Q: What does r2SCAN meta-GGA give for Al3 Fe1 Nb1 Sc1 [R3̄m]?
A: The maximum local magnetic moment is 2.52 μ_B, the magnetisation μ0M is 0.23 T, the absolute spin polarisation at the Fermi level is 15 % and the energy of the lowest non-ferromagnetic order relative to the ferromagnetic state is 38 meV per magnetic atom.

Q: What does r2SCAN+D4 give for C1 I2 Nb2 [P3̄m1]?
A: The E_form is -0.56 eV atom⁻¹.

Task: estimate the r2SCAN+U result for Ba2Fe2GeO7 [P21].
Answer: volume 16.4 Å³/atom

Task: estimate the HSE06 hybrid DFT result for Cs8 O12 Pb7 Sn1 [Pm].
Answer: computed Eg^dir 3.13 eV, computed band-gap energy (incl. SOC) 3.14 eV, crystallographic density Dx 5.76 g/cc and signed distance to the hull of all other phases (positive above) 9 meV/atom

Task: estimate the HSE06 without dispersion (on r2SCAN+D4's structures) result for As1 O4 Sb1 [P2₁/m] (scheme: MBD-FI, parts: layers).
Answer: exfoliation energy E_exf at the HSE06 level with no vdW term 4.8 meV/Å²

Task: estimate the r2SCAN meta-GGA result for Li1 Na3 O12 P4 [C2] (element: Na).
Answer: sodium binding energy (weakest-bound atom) 5.69 eV, voltage to remove the most loosely bound sodium atom 5.69 V, decrease in cell volume on removing the least strongly bound Na atom -5.4 Å³, change in total magnetization of the cell upon extraction of one sodium atom 1 μ_B and voltage for removal of the first Na atom 5.69 V

Task: estimate the r2SCAN+rVV10 result for the (21-30) surface of Ca2TeSe [P63/mmc].
Answer: surface energy per unit area 0.75 J m-2

Q: What does r2SCAN+rVV10 give for Ge3Mo2O12 [C2/c]?
A: The crystallographic density Dx is 5.64 g/cc, the signed distance to the hull of all other phases (positive above) is 64 meV/atom and the energy of cohesion is 5.36 eV atom⁻¹.

Task: estimate the r2SCAN meta-GGA result for KC2HO2N10·H2O [P21/c].
Answer: elongation of the Wulff shape 1.92, equilibrium morphology flatness 2.82, area-averaged γ of the equilibrium crystal shape (ECS) 0.14 J m-2, formation energy ΔEf for a 5 nm crystallite -0.090 eV atom⁻¹ and sphericity of the equilibrium crystal shape 0.62

Task: estimate the RPBE result for the (112) surface of Au7 Ir1 Sn8 Zn8 [P4̄2m] (remark: relaxed again to a volume 8% larger than its try's).
Answer: DFT-RPBE adsorption energy E_ads of H -0.35 eV, DFT-RPBE adsorption energy E_ads of S -0.21 eV and RPBE adsorption energy difference E_ads(H) − E_ads(S) -0.14 eV

Q: What does r2SCAN meta-GGA give for Co24 Mn5 [I4̄3m]?
A: The maximum local magnetic moment is 3.70 μ_B, the magnetisation μ0M is 2.20 T, the absolute spin polarisation at the Fermi level is 69 % and the energy of the lowest non-ferromagnetic order relative to the ferromagnetic state is 23 meV per magnetic atom.

Task: estimate the r2SCAN+rVV10 result for Cu26 Na3 [P4/mmm].
Answer: E_form 0.05 eV atom⁻¹

Task: estimate the r2SCAN meta-GGA result for the (112) surface of B6 V5 [I4₁/amd].
Answer: E_vac − EF 4.63 eV

Task: estimate the r2SCAN meta-GGA result for the (100) surface of B1 Mo1 Nb3 S4 [I4/mcm].
Answer: surface energy per unit area 0.01 J m-2

Q: What does r2SCAN meta-GGA give for Ta2O5 [I4/mmm]?
A: The crystallographic density Dx is 7.40 g/cc, the signed distance to the hull of all other phases (positive above) is 38 meV/atom and the energy of cohesion is 7.35 eV atom⁻¹.
As measured, Ta2O5 (phase not stated) has a density of 8.2 g/cm³ (printed as specific gravity) and a cohesive energy of 7.16 eV per atom (atomization enthalpy at 298 K, from measured heats, thermochemical cycle).

Q: What does r2SCAN meta-GGA give for the (112) surface of Cu9 Si4 Sr1 [I4/mcm]?
A: The surface energy per unit area is 1.50 J m-2.